r2SCAN+SOC gives a neutral missing Cu atom in MgSc4Ir2Cu in No. 166 (32-atom cell, from the pure elements) (remark: doubtful: it includes the strain energy of another functional's geometry) a defect formation enthalpy ΔHf of 0.42 eV.

r2SCAN+rVV10 predicts that CaMgGe4O10 in Pmc21 (remark: doubtful: it includes the strain energy of another functional's geometry) has a formation enthalpy of -2.27 eV per atom.

r2SCAN+D3(BJ) predicts that substitutional Sb on the Te site (site 2 of 3) in Mg2Cd3Se2Te3 in No. 8 (1 in 9) (remark: doubtful) has a substitution energy of 1.94 eV.

HSE12+SOC gives a (010) slab of InAlTe3 in No. 14 (12.2 Å film) a calculated VBM–CBM gap of 1.64 eV.

PBEsol+D3 predicts that substitutional Ge on the P site (site 4 of 4) in In7P4As3 in No. 1 (1 in 8) has a calculated energy of the lowest unoccupied state relative to the highest occupied state of 0.000 eV.

rMS-RPBEl predicts that a neutral In antisite on the Ca site in Ca2Au3InAl4 in No. 115 (30-atom cell, from the pure elements) (remark: doubtful: it includes the strain energy of another functional's geometry) has a defect formation enthalpy ΔHf of 2.30 eV.

MGGAC gives the (100) surface of Ni2AuZn in I-4m2 (7.5 Å film) a work function φ of 4.82 eV.

HSE gives substitutional Sn on the C site in Si4CGe3 in No. 25 (1 in 4) (remark: doubtful: it includes the strain energy of another functional's geometry) a substitution energy of -0.79 eV.

GAM predicts that substitutional P on the N site in Sr2RhPtN in No. 123 (1 in 6) has a near-Fermi-level density of states (DOS, window half-width ≈ 0.4 eV) of 0.425 states/eV per atom.

HISS predicts that substitutional Se on the Br site (6-fold site) in RbLiBr2 in No. 129 (1 in 16) has a net μ_spin per cell of 1 μB and a maximum spin magnetic moment on a single atom of 0.623 μB.

HSE gives WCo2 in No. 227 a magnetic moment of 1.48 Bohr magnetons per atom.

PET-OMat-S (machine-learned potential) gives a neutral Cl antisite on the Br site in Cs4Cl3Br in No. 139 (32-atom cell, from the pure elements) a defect formation enthalpy ΔHf of -0.44 eV.

HISS+SOC gives Ge4Sb2Te5Se in No. 6 a calculated VBM–CBM gap of 0.00 eV.

MACE-MPA-0 (machine-learned potential) predicts that Mn12SiGe3 in Pm-3m has a bulk modulus B0 of 131 GPa.

GGA-PBEsol predicts that CaTaN2 in No. 166 (remark: without LO-TO splitting) has a maximum zone-center phonon frequency (no LO-TO splitting) of 622 1/cm.

optB88-vdW predicts that Mo3VS7Te in No. 6 has a near-Fermi-level density of states (DOS, window half-width ≈ 0.4 eV) of 0.385 states/eV per atom.

PET-OMAD-S (machine-learned potential) gives substitutional Cl on the S site in AgBiSBr2 in No. 63 (1 in 6) (remark: doubtful: it includes the strain energy of another functional's geometry) a substitution energy of 0.10 eV.

HSE gives substitutional Pt on the Pd site in PdAgZn2 in No. 225 (1 in 8) a substitution energy of -0.07 eV.

HSE gives Mn substituting for Ti in TiPdGe in P31m (1 in 9) (remark: doubtful: the cell isn't fully relaxed) a near-Fermi-level density of states (DOS, window half-width ≈ 0.4 eV) of 0.332 states/eV per atom, a DOS spin polarization near EF of 1.33 %, a net μ_spin per cell of 4.457 μB and a maximum spin magnetic moment on a single atom of 4.433 μB.

HSE12+SOC predicts that the (100) surface of ScAlGe in C2/m (16.4 Å film) has a near-Fermi-level density of states (DOS, window half-width ≈ 0.2 eV) of 0.337 states/eV per atom.

PET-OMat-S (machine-learned potential) predicts that a (11-20) slab of InSbTe2 in No. 160 (10.7 Å film) has a surface energy per unit area of 0.21 J/m2.

r²SCAN predicts that a (100) slab of orthorhombic perovskite NaFeF3 (11.3 Å film) has an ionisation energy of 3.84 eV.

HSE gives a (010) slab of ScNbCo2Sb2 in No. 31 (8.4 Å film) an average distance from each atom to its closest neighbor of 2.447 Å, a slab thickness between the outermost nuclei of 6.681 Å and a shortest nearest-neighbor distance of 2.259 Å.

r2SCAN+rVV10 predicts that a neutral Te antisite on the S site (site 2 of 4) in Cd3Zn3S4Te2 in No. 156 (36-atom cell, from the pure elements) has a defect formation enthalpy ΔHf of 1.07 eV.